Computed values

compound & system & method & remark & result \\
\hline
amorphous InGaZnO4 of low density (4.75 g/cm³) & Zn atom (neighbours O at 1.89, 1.93 and 2.01 Å; H at 1.72 Å; nearest metal Ga at 2.90 Å; 1.72 Å from the defect) at interstitial H (charge -1; as H on metal; nearest metals Zn at 1.7 Å, In at 2.2 Å, In at 2.2 Å, Ga at 2.9 Å and In at 3.3 Å) & LAK on r2SCAN geometries & such values missed their lab check; a learned potential made the glass; usually not the lowest form at this charge; includes a lasting rearrangement of the glass & C_Q (e²qQ/h) of ⁶⁷Zn -18.4 MHz; EFG tensor asymmetry 0.47 \\
amorphous oxide of Ga and Zn in the atomic ratio 1:5 & Zn atom (bonded to 5 O at 1.95 to 2.30 Å), defect-free, quenched sample 2 & HSE06 on r2SCAN geometries & such values missed their lab check; a learned potential made the glass & C_Q (e²qQ/h) of ⁶⁷Zn 17.1 MHz \\